Task: estimate the DFT-PBEsol result for the (110) surface of Y4ScAu5 [P4/mmm] (4.9 Å film).
Answer: density of states within about 0.2 eV of the Fermi level 0.987 states/eV per atom